Calculated properties

When AlIrLi2 [I4/mmm] is calculated with SG4, the calculated energy band gap is 0.00 eV.

We ran MS2 on D019 WIr3 (-1.6% (11-20) biaxial strain) and found that its calculated energy band gap is 0.00 eV.

When Co2Fe2Ni3 [Cm] is calculated with HISS, the calculated energy band gap is 0.00 eV.

We ran r2SCAN on MnAu6Ag2 [C2/m] (-1.2% (100) biaxial strain) and found that its calculated energy band gap is 0.00 eV.

We ran PBEsol on Pb4S2SeTe [R3m] (R3m ordering, 10% unlike pairs) and found that its calculated energy band gap is 0.24 eV.

When Pt5Ni3 [Cmmm] (spins ferromagnetic) is calculated with PBEsol, the calculated energy band gap is 0.00 eV.

When V5Mo3 [P4/mmm] (+1.2% axial strain in the [001] direction) is calculated with MS-B86bl, the calculated energy band gap is 0.00 eV.

When VSe [P63/mmc] (+1% (0001) biaxial strain) is calculated with HSE06 (remark: not the ground state; doubtful), the calculated energy band gap is 1.24 eV.

We ran r2SCAN on B4N2PAs [Cm] and found that its calculated energy band gap is 0.00 eV.

We ran HSE06+D3(BJ) on HfZr2Se6 [P-31c] and found that its calculated energy band gap is 1.02 eV.

When B6PBi3Sb2 [P3m1] (under uniaxial strain of +2.4% in the [1-100] direction, other dimensions fixed) is calculated with r2SCAN, the calculated energy band gap is 0.00 eV.

We ran HSE06 on Cs2KAg3O6 [C2/m] (in the KRb2Ag3O6 lattice) and found that its calculated energy band gap is 2.25 eV.

We ran r2SCANh on C3Si [Pmma] (+4.5% (001) biaxial strain) and found that its calculated energy band gap is 1.57 eV.

When CaAl2As2 [P63/mmc] is calculated with LDA, the calculated energy band gap is 0.19 eV.

We ran r2SCAN on Sr2AuSbO6 [C2/m] (remark: doubtful: two programs disagree under PBEsol) and found that its calculated energy band gap is 2.25 eV.

We ran revTPSS on CdPb3S2SeTe [I4mm] and found that its calculated energy band gap is 0.00 eV.